DFT results

| Crystal | Space group | Method | Result |
|---|---|---|---|
| Cs2LiScBr6 | R-3m | r²SCAN+rVV10 | conduction-band density-of-states effective mass 4.7 mₑ; electron effective density of states (Nc) at 300 K 2.6e+20 per cm³; energy separation to the next conduction band 0.00 eV; hole mass 2.4 mₑ; hole density-of-states effective mass 2.1 mₑ; hole effective density of states (Nv) at 300 K 7.5e+19 per cm³ |
| CsCu2Sc3Se6 | C2/m | r2SCAN | conduction-band density-of-states effective mass 1.9 mₑ; electron effective density of states (Nc) at 300 K 6.5e+19 per cm³; energy separation to the next conduction band 0.44 eV; hole mass 0.50 mₑ; hole density-of-states effective mass 0.66 mₑ; hole effective density of states (Nv) at 300 K 1.3e+19 per cm³ |
| CeSe2Br2 | C2/m | r²SCAN+rVV10 | conduction-band density-of-states effective mass 28 mₑ; electron effective density of states (Nc) at 300 K 3.8e+21 per cm³; energy separation to the next conduction band 0.06 eV; hole mass 3.1 mₑ; m_h* (∥ layers) 6.0 mₑ; hole density-of-states effective mass 9.0 mₑ |
| Mn3Cr2Sb(PO4)6 | P1 | r²SCAN+U | conduction-band density-of-states effective mass 5.4 mₑ; electron effective density of states (Nc) at 300 K 3.2e+20 per cm³; energy difference from the first conduction band to the next with the same spin 0.11 eV; hole mass 10 mₑ; hole density-of-states effective mass 8.5 mₑ; hole effective density of states (Nv) at 300 K 6.2e+20 per cm³ |
| FrKMnBr4 | P21/m | r²SCAN+U+rVV10 | conduction-band density-of-states effective mass 0.38 mₑ; electron effective density of states (Nc) at 300 K 5.9e+18 per cm³; energy difference from the first conduction band to the next with the same spin 0.29 eV; hole mass 1.4 mₑ; hole density-of-states effective mass 3.8 mₑ; hole effective density of states (Nv) at 300 K 1.9e+20 per cm³ |
| C2H6ClN5O4 | P-1 | r²SCAN+rVV10 | conduction-band density-of-states effective mass 7.9 mₑ; electron effective density of states (Nc) at 300 K 5.6e+20 per cm³; energy separation to the next conduction band 0.01 eV; hole mass 18 mₑ; hole density-of-states effective mass 14 mₑ; hole effective density of states (Nv) at 300 K 1.3e+21 per cm³ |
| GdSb2O4I | P4/mmm | r2SCAN | conduction-band density-of-states effective mass 0.23 mₑ; electron effective density of states (Nc) at 300 K 2.8e+18 per cm³; energy difference from the first conduction band to the next with the same spin 1.59 eV; hole mass 0.70 mₑ; hole density-of-states effective mass 3.0 mₑ; hole effective density of states (Nv) at 300 K 1.3e+20 per cm³ |
| LuOsH5 | Cmcm | r2SCAN | conduction-band density-of-states effective mass 2.3 mₑ; electron effective density of states (Nc) at 300 K 9e+19 per cm³; energy separation to the next conduction band 0.67 eV; hole mass 1.3 mₑ; hole density-of-states effective mass 6.4 mₑ; hole effective density of states (Nv) at 300 K 4.1e+20 per cm³ |
| K2LiUTe4 | P2/m | r²SCAN+rVV10 | conduction-band density-of-states effective mass 4.9 mₑ; electron effective density of states (Nc) at 300 K 2.7e+20 per cm³; energy difference from the first conduction band to the next with the same spin 0.05 eV; hole mass 2.6 mₑ; hole density-of-states effective mass 5.5 mₑ; hole effective density of states (Nv) at 300 K 3.3e+20 per cm³ |
| NaAcTi2O6 | Imm2 | r2SCAN | conduction-band density-of-states effective mass 1.6 mₑ; electron effective density of states (Nc) at 300 K 5.1e+19 per cm³; energy separation to the next conduction band 0.00 eV; hole mass 2.3 mₑ; hole density-of-states effective mass 9.3 mₑ; hole effective density of states (Nv) at 300 K 7.1e+20 per cm³ |
| C22H23ClN2O3 | P1 | r²SCAN+rVV10 | conduction-band density-of-states effective mass 11 mₑ; electron effective density of states (Nc) at 300 K 9.1e+20 per cm³; energy separation to the next conduction band 0.40 eV; hole mass 34 mₑ; hole density-of-states effective mass 12 mₑ; hole effective density of states (Nv) at 300 K 1.1e+21 per cm³ |
| Ba2Ti6O11N2 | Cm | r2SCAN | conduction-band density-of-states effective mass 3.9 mₑ; electron effective density of states (Nc) at 300 K 1.9e+20 per cm³; energy separation to the next conduction band 0.15 eV; hole mass 2.4 mₑ; hole density-of-states effective mass 9.1 mₑ; hole effective density of states (Nv) at 300 K 6.9e+20 per cm³ |